Relaxed structures from a DFT study of the aqueous cleavage of the Si-Ge bond of Si(OH)3-GeH3 (a cluster model of SiGe) by F⁻ with NH4⁺; 3 further explicit waters, its parts already together

They can include metastable forms and fragments. Learned potentials proposed many of the starting structures.

The reactants' complex (1 F, 1 Ge, 16 H, 1 N, 6 O and 1 Si atoms, singlet), relaxed in B3LYP-D4 in a continuum of water:
26
pbc="F F F"
O 0.859 -0.34 1.72
Si -0.001 -1.441 0.853
O -1.625 -1.237 1.024
O 0.345 -1.273 -0.754
Ge 0.543 -3.611 1.66
F 1.072 2.357 -1.425
N -1.073 0.919 -2.012
O -2.281 1.386 0.578
O 0.288 2.21 1.004
O 2.486 0.185 -1.393
H 0.717 0.622 1.51
H -1.975 -0.32 0.885
H 1.201 -0.821 -1.003
H 2.049 -3.899 1.484
H -0.234 -4.698 0.888
H 0.205 -3.765 3.157
H -1.456 0.965 -2.96
H -1.794 1.173 -1.316
H -0.245 1.569 -1.894
H -0.743 -0.038 -1.792
H -2.996 1.831 1.057
H -1.441 1.834 0.848
H 0.603 2.956 1.535
H 0.642 2.347 0.072
H 2.849 0.027 -2.277
H 2.004 1.06 -1.451

The products' complex (1 F, 1 Ge, 16 H, 1 N, 6 O and 1 Si atoms, singlet), relaxed in B3LYP-D4 in a continuum of water:
26
pbc="F F F"
O 0.131 0.418 1.697
Si 0.302 1.967 1.445
O 1.838 2.462 1.083
O -0.715 2.615 0.336
Ge 0.762 0.404 -2.421
F 0.055 2.817 2.814
N 1.776 -1.473 0.824
O -2.719 1.075 -0.652
O -0.386 -3.113 -0.11
O -1.867 -1.02 0.877
H -1.115 -0.45 1.252
H 2.211 2.131 0.252
H -0.243 -0.541 -1.747
H 1.33 -0.265 -3.686
H 1.918 0.698 -1.449
H 0.065 1.719 -2.806
H 1.178 -0.665 1.208
H 2.335 -1.899 1.57
H 1.126 -2.181 0.421
H 2.402 -1.126 0.091
H -1.453 2.058 -0.024
H -2.506 0.873 -1.576
H -1.005 -2.406 0.204
H -0.467 -3.103 -1.075
H -2.439 -1.238 1.628
H -2.513 0.243 -0.157

An intermediate (1 F, 1 Ge, 16 H, 1 N, 6 O and 1 Si atoms, singlet), relaxed in B3LYP-D4 in a continuum of water:
26
pbc="F F F"
O 1.856 0.018 0.108
Si 1.017 -1.128 -0.828
O 1.958 -2.146 -1.781
O 0.921 -2.321 0.465
Ge -1.379 -1.073 -1.016
F 1.032 0.09 -2.144
N 0.295 2.32 0.573
O -0.199 -1.336 2.728
O -0.195 2.512 -2.257
O -1.626 0.925 2.12
H 2.066 -0.312 0.994
H 2.213 -1.753 -2.628
H 1.753 -2.78 0.662
H -1.969 0.358 -1.002
H -2.159 -1.863 0.066
H -1.827 -1.676 -2.375
H -0.482 1.912 1.142
H 1.019 1.579 0.457
H -0.037 2.574 -0.379
H 0.688 3.141 1.042
H 0.203 -1.746 1.916
H -0.766 -2.025 3.105
H -1.118 2.37 -2.515
H 0.216 1.62 -2.303
H -2.342 0.656 1.525
H -1.14 0.086 2.324

An intermediate (1 F, 1 Ge, 16 H, 1 N, 6 O and 1 Si atoms, singlet), relaxed in B3LYP-D4 in a continuum of water:
26
pbc="F F F"
O 2.311 1.215 0.729
Si 1.114 1.002 1.8
O 1.105 -0.444 2.533
O -0.362 1.349 1.207
Ge -0.705 2.099 -1.956
F 1.465 2.055 2.969
N -0.256 -1.656 -1.241
O -2.577 -0.23 1.709
O 2.083 -0.056 -1.627
O -0.701 -2.149 1.508
H 2.285 0.728 -0.135
H 0.483 -1.144 2.2
H -0.462 1.698 0.258
H -1.5 0.929 -2.707
H 0.636 1.903 -2.826
H -1.273 3.277 -2.868
H -1.009 -1.029 -1.553
H -0.268 -2.504 -1.816
H 0.653 -1.161 -1.364
H -0.406 -1.907 -0.237
H -2.94 -0.034 2.587
H -1.853 0.426 1.578
H 2.872 -0.38 -2.09
H 1.695 0.634 -2.204
H -0.877 -3.024 1.887
H -1.513 -1.598 1.663
